With a mean-field microkinetic model on optB88-vdW//rev-vdW-DF2 (worse than guessing on published processes), we obtain for thermal ALD of Cu on Cu(111) from Cu(dmap)2, then Si2H6 (doses: 10 Pa for 2 s then 100 Pa for 10 s, with 5 s purges, dmap: 1-dimethylamino-2-propoxide) (remark: this model missed its lab check; depends on steps whose barriers are unknown; the precursor already loosens a ligand as it lands; the model has no sink for the precursor's carbon, so any that stays limits growth; unlimited, CVD-like growth from an endless supply of gas) a net Cu growth per cycle (200 °C) of 8300 atoms/nm², a net Cu growth per cycle (300 °C) of 120000 atoms/nm² and a net Cu growth per cycle (400 °C) of 120000 atoms/nm².